First-principles data

We ran r2SCAN+rVV10 on Cs₂Rb₅O₂Cl₃ in I4/mmm and found that its ⟨q_Bader⟩(Cs) is 0.80 e, its ⟨q_Bader⟩(Rb) is 0.80 e, its ⟨q_Bader⟩(O) is -1.50 e and its ⟨q_Bader⟩(Cl) is -0.87 e.
We ran DFT-r2SCAN on Ta₄ZnC₃ in P6₃/mmc and found that its ⟨q_Bader⟩(Ta) is 1.65 e, its ⟨q_Bader⟩(Zn) is -0.56 e and its ⟨q_Bader⟩(C) is -2.01 e.